Calculated properties

formula & system & method & remark & result \\
\hline
InGaZnO$_{4}$ in a low-density amorphous state at 5.24 g/cm³ & O atom (bonded to 1 In, 1 Ga and 1 Zn; 3.73 Å from the defect) at an O vacancy (charge +2; the missing O was bonded to 2 Ga and 1 Zn; nearest metals Ga at 2.2 Å, Zn at 2.3 Å, Ga at 2.6 Å, Zn at 3.0 Å and Ga at 3.3 Å) & LAK on r2SCAN geometries & such values missed their lab check; a learned potential made the glass; the structure isn't a minimum in HSE06; includes a lasting rearrangement of the glass & quadrupole coupling C_Q of ¹⁷O 4.99 MHz \\
AlN & K$_{\mathrm{i}}$, with the pure elements as reservoirs & rev-vdW-DF2 with HSE06 band edges & a lower state may be missing; not checked against measurements & formation energy with Fermi level in mid gap 8.89 eV; most stable charge with Fermi level in mid gap 1 e \\